DFT results

ErTa₃C₄ [#65] by DFT-r2SCAN => G 210 GPa, Young's modulus of elasticity 506 GPa